First-principles data

compound  system  theory  shortest bond length between an Si atom of the adsorbate and an W atom of the surface [Å]  shortest bond length between an Br atom of the adsorbate and an W atom of the surface [Å]
SiBr4 adsorbed on bare W(110)  coverage 0.88 per nm², reacted: split into SiBr (on W) and 3 × Br (on W), 3 Br-Si bonds opened  r2SCAN+rVV10  2.42  2.58